Calculated properties

formula	space group	case	method	result
orthorhombic RuB2	-	(100)-oriented surface, thickness t = 4.3 Å	DFT (r2SCAN)	work function 4.91 eV
GdYSb2	R-3m	-	PET-OMat-S (machine-learned potential)	bulk modulus 55 GPa
NaH3SeO5	Cc, #9	-	DFT (LDA)	mean electron effective mass 0.62 m_e
PtAuIn4	R-3m	(11-20) surface, 7.0 Å film	DFT (PBEsol)	theoretical band gap 0.00 eV